1. Li2MgSb (Fm-3m): r²SCAN density 3.44 g/cm³, cohesive energy 2.27 eV/atom, states at Fermi level 0.271 per eV per atom
2. AuPH2 (P41): r2SCAN+rVV10 density 6.24 g/cm³, cohesive energy 3.06 eV/atom
3. LiRh4AlGe2 (P4/mmm): r²SCAN density 9.38 g/cm³, energy above competing phases 42 meV/atom, cohesive energy 5.06 eV/atom, states at Fermi level 0.29 per eV per atom
4. Co4AlB4 (Immm): r²SCAN density 6.74 g/cm³, energy above competing phases 58 meV/atom, cohesive energy 5.50 eV/atom, states at Fermi level 0.35 per eV per atom